{"compound": "monoclinic ZrO2", "space_group": "P21/c", "system": "interstitial Fe, charge +3, 3 unpaired electrons", "method": "HSE06", "interatomic separation r(Fe-O) for the 2 O atoms closest to Fe [Å]": 1.81, "Fe–O bond-stretching stiffness for each of the 2 O atoms closest to Fe [eV/Å²]": 13.1, "interatomic distance r(Fe–O) to the 3rd through 4th closest O atoms [Å]": 1.86, "Fe–O stretching force constant for the 3rd to 4th nearest O atoms [eV/Å²]": 12.5, "interatomic separation r(Fe-Zr) for the 2 Zr atoms closest to Fe [Å]": 2.59, "Fe–Zr bond-stretching stiffness for each of the 2 Zr atoms closest to Fe [eV/Å²]": 8.7}
{"compound": "β-gallium(III) oxide", "system": "iron-on-gallium substitution (Fe_Ga), octahedral Ga site, charge +1, 2 unpaired electrons", "method": "r2SCAN", "iron–oxygen separation for the 5th to 6th closest neighbouring oxygen atoms [Å]": 1.99, "radial spring constant between iron and the 5th to 6th closest oxygen atoms [eV/Å²]": 3.3}